DFT results

Crystal; System; Method; Remark; Result
glassy In2O3; "In atom (bonded to 6 O; 3.90 Å from the defect) at interstitial H (charge -1; as a hydroxyl; nearest metals In at 2.6 Å, In at 2.7 Å, In at 3.0 Å, In at 3.1 Å and In at 3.2 Å)"; r2SCAN; "such values missed their lab check, which had only other elements; a learned potential made the glass; it may ionize in a larger cell; metals trap two of the electrons, and in HSE06 such forms are almost never as stable as charge +1; includes a lasting rearrangement of the glass"; "quadrupole coupling C_Q of ¹¹⁵In 131 MHz; field-gradient asymmetry η 0.62"
wurtzite AlN alloyed with Ca and Zr at 4.17% and 4.17% of the cation sites, respectively; zero external stress, single Al44Ca2Zr2N48 SQS cell, lowest-lying free (unconstrained) switching path found, 48-f.u. cell; r2SCAN; not checked against measurements; switching barrier 77.8 meV per formula unit